Computed values

Formula & Case & Theory & Remark & Result \\
\hline
O-precovered Mo(110) (10.7 O per nm²) with adsorbed MoOF$_{2}$ & 1.12 nm² cell & r2SCAN+rVV10//rev-vdW-DF2 & the same calculation in rev-vdW-DF2 missed its lab check on clean surfaces; the layer rearranges into a higher form than its reference, and a lower one may exist; an adsorbed state may be short-lived; the layer has a lower arrangement that the search missed & adsorption energy (negative if bound) -3.19 eV; change in adsorption energy from the clean surface (positive if weaker) 1.44 eV \\
interstitial hydrogen in amorphous indium zinc oxide (In:Zn = 1:3) & - & HSE06 & a learned potential made the glass; not checked against measurements & standard deviation over sites of the lowest single-hop barrier (charge +1, the proton moves to another O) 0.24 eV \\
removal of one chlorine atom from an isolated SiH$_{2}$ClBr molecule to leave SiH$_{2}$Br & - & B2GP-PLYP-D3(BJ)//ωB97X-D3(BJ) & not checked against measurements & bond dissociation energy at 0 K 4.60 eV \\
the reactant complex of the gas-phase reaction Si(CH3)3(OCH3) + Si(O)(OSiH3)3 → Si(CH3)3(OCH2) + Si(OH)(OSiH3)3 & doublet; second reactant: a molecular model of a non-bridging oxygen, which is an Si-O radical; surface modeled: silica & r2SCAN-D4//ωB97X-D3(BJ) & not checked against measurements & enthalpy at 298 K relative to the separated reactants -47.4 kJ/mol \\
the reaction cyclo[C(O)CCHCHCHCCH2CH2]* → CCHCHCHCCH2CH2CO* on Rh(211) & - & rev-vdW-DF2 & this method missed its lab check & activation barrier from the adsorbed reactant 0.97 eV \\
diamond cubic elemental silicon & $\mathrm{Se_{Si}}$–$\mathrm{V_{Si}}$ complex, charge 0, spin 1, about C3v symmetry & PBEsol on HSE06 geometries & the ground state is unsure & net spin on all the Se atoms 0.02 electrons; net spin on all the Si atoms 1.98 electrons \\
θ-CuAl$_{2}$ (101)[010] STGB with interstitial C & 1.08 solute atoms per nm² & r²SCAN & not checked against measurements; a lower structure of the clean boundary exists & segregation energy from the same sort of site in bulk CuAl2 (negative if bound) (most stable site) -0.64 eV \\
slab model of the orthorhombic Pbcn ZrO$_{2}$ (001) surface (free-standing, 6 cation layers) & indexed on a 5.0 × 5.6 × 5.2 Å cell, with 2 H2O taken up on each face per 28 Å² cell & r2SCAN+rVV10 & the same calculation in HSE06 missed its lab check; the Pbcn crystal isn't quite a minimum; it may have no barrier to the lower form; sensitive to the arrangement of H; only metastable; the k-mesh can miss a band edge & ionisation energy (from the bulk band edge, mean of both faces) 6.87 eV \\